Simulation summary

1. spinel MnFe2O4 in Fd-3m, (100) surface: r2SCAN+U surface formation energy 1.29 J/m^2
2. MnGaAl in Amm2: r2SCAN meta-GGA G 66 GPa, modulus of elasticity 159 GPa
3. TiMoB in Cmcm: r2SCAN, harmonic minimum optical phonon frequency at q = 0 (r2SCAN, imaginary given as negative) 174 cm⁻¹, highest Γ-point phonon frequency without LO-TO splitting (r2SCAN) 753 cm⁻¹, lowest wavenumber of the cell-doubling phonons calculated with r2SCAN (negative if imaginary) 79 cm⁻¹, frequency of the most unstable phonon mode from r2SCAN (negative, or 0 if all modes are stable) 0 cm⁻¹, highest r2SCAN phonon frequency 759 cm⁻¹, first moment of the normalized r2SCAN phonon density of states 356 cm⁻¹
4. CuNbO3 (111) surface in C2/m: r2SCAN meta-GGA (remark: perhaps lowered by a distortion) surface formation energy 0.62 J/m^2
5. CeNd2Os2 in Immm: r2SCAN meta-GGA G 33 GPa, modulus of elasticity 89 GPa
6. Ti6PtAu in Pm-3: r2SCAN meta-GGA G 74 GPa, modulus of elasticity 191 GPa
7. Cu2HgSiTe2S2 in C2: HSE06 hybrid DFT calculated minimum direct band gap 1.01 eV, calculated Eg^SOC 0.95 eV
8. MgZnNiMnTi4O12 in P1: r2SCAN+U magnetization M 0.00 μB per atom